Q: What does DFT (r2SCAN) give for NaLi2Ga4SbTe6 (P1)?
A: The B0 is 33 GPa.

Q: What does an optimally tuned hybrid (PBE-based) give for LiSrSb (Pnma, orthorhombic)?
A: The tuned percentage of short-range HF exchange is 32.1 % and the spread of the Wannier function used for tuning is 4.22 Å².

Task: estimate the PET-MAD result for HfIn14Sb15 (101) (I-4, tetragonal).
Answer: machine learning force field (MLFF) energy of nondissociative CH4 adsorption at MLFF-relaxed geometries -0.12 eV

Task: estimate the DFT (r2SCAN) result for Ti5Os4 (P-3m1).
Answer: magnetization M 0.0 μB/atom

Q: What does DFT (r2SCAN) give for a H interstitial defect (H_{i}) in Hf4ZrN4 (I4/m, tetragonal)?
A: The binding energy for single-H insertion is 0.36 eV, the V(host + one H atom) − V(host) is -0.4 Å^3 and the net cell magnetic moment change ΔM for one added H atom is 0.00 μB.

Task: estimate the DD-r2SCANH with spin-orbit coupling result for ordered Ga0.5Al0.5P6N11 (Pm, monoclinic).
Answer: theoretical energy band gap 4.1 eV

Task: estimate the r2SCAN+rVV10 result for TaNbO5 (Pmc21, orthorhombic).
Answer: crystal density 6.86 g/cm³, E_compound − E_competing phases 33 meV atom⁻¹ and cohesive energy 7.19 eV/atom

Q: What does DFT (r2SCAN) give for Mg2S2Cl3 (C2, monoclinic)?
A: The crystal density is 2.02 g/cm³, the E_compound − E_competing phases is 85 meV atom⁻¹ and the cohesive energy is 3.43 eV/atom.

Q: What does hybrid DFT (HSE06) give for ordered Cu2Se0.375S0.625 (P1, triclinic)?
A: The theoretical energy band gap is 0.8 eV.

Q: What does r2SCAN+rVV10 give for Pb3Ti2O7 (Cmc21)?
A: The B0 is 79 GPa.

Q: What does r2SCAN+rVV10 give for PtZn2 (Cmmm, orthorhombic)?
A: The volume is 14 Å³ per atom.

Task: estimate the RPBE result for Ti4N5 (P-1) (slab: large).
Answer: energy of chlorine adsorption with the revised Perdew–Burke–Ernzerhof (RPBE) functional -0.85 eV

Task: estimate the hybrid DFT (HSE06) result for In4B9N13 (P-3m1, trigonal).
Answer: theoretical smallest valence-to-conduction band separation at the same k-point 1.15 eV and bandgap calculated with spin–orbit coupling (SOC) 1.15 eV

Task: estimate the DFT (r2SCAN) result for Zn3W3O8 (R-3m, rhombohedral).
Answer: crystal density 7.83 g/cm³, E_compound − E_competing phases 68 meV atom⁻¹ and cohesive energy 5.43 eV/atom

Task: estimate the r2SCAN+rVV10 result for a neutral Ag vacancy defect (v_{Ag}) in AgPt2IrSe6 (P-31m, trigonal) (Ag-rich).
Answer: defect formation enthalpy ΔHf -0.2 eV

Q: What does DFT (r2SCAN) give for Sc3O (R-3m, rhombohedral)?
A: The crystal density is 3.28 g/cm³, the cohesive energy is 5.26 eV/atom and the density of states at the Fermi level is 0.41 per eV per atom.